Crystal & System & Method & Remark & Result \\
\hline
amorphous-phase InGaZnO$_4$ & O atom (bonded to 2 In and 2 Zn; 2.99 Å from the defect) at an O vacancy holding one H (charge -1; as H on metal; the missing O was bonded to 2 Ga and 1 Zn; nearest metals In at 2.0 Å, In at 2.1 Å, In at 2.4 Å, Ga at 2.8 Å and Ga at 3.5 Å) & HSE06 on r²SCAN geometries & such values missed their lab check; a learned potential made the glass; it may ionize in a larger cell; metals trap two of the electrons, and in HSE06 such forms are almost never as stable as charge +1 & quadrupole coupling C_Q of ¹⁷O -3.81 MHz \\
otherwise clean Ge(001)-2×1 & reaction I* + H* → HI(g) (recombinative desorption) at facing atoms of two dimer rows (Ge-I and Ge-H), 2.56 nm² cell & RPBE//r²SCAN+rVV10 & not checked against measurements & reaction energy (to the separated products) 1.24 eV \\
baddeleyite-type HfO$_2$ & vacancy–Nb defect pair ($\mathrm{V_{O}}$–$\mathrm{Nb_{Hf}}$), 3-fold Hf-coordinated O site, mean distance 2.08 Å, total magnetic moment 1 μB for q = +2 and 0 μB for q = +1 & DD-r²SCAN & a lower electronic state was found; such values missed their lab check & vertical emission energy if radiative (electron capture at charge +2) 1.49 eV; vertical photoionization energy (electron release from charge +1) 3.60 eV \\
loss of one H atom from adsorbed CH$_2$CNH to the surface, forming CH$_2$CN* and H*, on Al-terminated RuAl(100) & - & optB88-vdW//rev-vdW-DF2 & not checked against measurements & reaction energy (each species adsorbed separately) 0.04 eV \\